* Si dangling bond backed by two O and one Si near the SiO$_2$/Si(001) interface (model 2), 0.9 Å into the amorphous SiO2 from interface 1, total charge 0, reaction: Si-H + H2S → Si-SH + H2: r2SCAN+rVV10 + transition-state theory with a kT/h prefactor (remark: one path at one site in one model; not checked against measurements) log₁₀ of the forward reaction rate (s⁻¹) including zero-point energy at 125 °C -6.6, log₁₀ of the forward reaction rate (s⁻¹) including zero-point energy at 400 °C 1.6, zero-point-corrected log10 of the reverse reaction rate in s⁻¹ at 125 °C -2.6, zero-point-corrected log10 of the reverse reaction rate in s⁻¹ at 400 °C 4.0